First-principles data

Sn_B-doped cubic BN (F-43m) at 3.12% B-site occupancy (2.7×10^21 cm^-3), neutral dopants on a regular lattice, r2SCAN cell of the dopant-free crystal, SOC off / TASK on r2SCAN geometries (remark: the same calculation in HSE06 missed its lab check) / computed change in the band gap on doping (between the host-like band edges) -0.228 eV
Si (Fd-3m) with In on 0.781% of the Si sites (3.9×10²⁰ cm⁻³), periodic array of neutral dopants, at the undoped r2SCAN lattice, no spin-orbit coupling / TASK on r2SCAN geometries (remark: the same calculation in HSE06 missed its lab check) / computed change in the band gap on doping (between the host-like band edges) -0.123 eV
ZnTe (F-43m) with P on 6.25% of the Te sites (1.1×10²¹ cm⁻³), periodic array of neutral dopants, at the undoped r2SCAN+rVV10 lattice, no spin-orbit coupling / LAK on r2SCAN geometries (remark: the same calculation in HSE06 missed its lab check) / computed change in the band gap on doping (between the host-like band edges) -0.057 eV
InP:As (F-43m, [As] = 1.2×10²¹ cm⁻³, 6.25% of the P sublattice), periodic dopant array, charge state q = 0, cell fixed to the undoped r2SCAN+rVV10 lattice, no SOC / HSE06 on r2SCAN geometries (remark: this method missed its lab check) / computed change in the band gap on doping (between the host-like band edges) -0.032 eV
Ce:MgZnO₂ (Pmc2₁) at [Ce] = 6.6×10²⁰ cm⁻³, i.e. 3.12% of the Mg sites, neutral dopants arranged periodically in an ordered alloy, fixed undoped r2SCAN cell, without spin-orbit interaction / LAK on r2SCAN geometries (remark: the same calculation in HSE06 missed its lab check) / computed change in the band gap on doping (between the host-like band edges) 0.004 eV
2H-phase WSe₂ (P63/mmc) with 1.56% Cl-for-Se substitution (dopant concentration 5.0×10²⁰ cm⁻³), ordered uncharged dopants in a bulk layered crystal, r2SCAN+rVV10-optimized lattice of the undoped material, spin-orbit effects ignored / r2SCAN on r2SCAN+rVV10 geometries (remark: the same calculation in HSE06 missed its lab check) / computed change in the band gap on doping (between the host-like band edges) -0.035 eV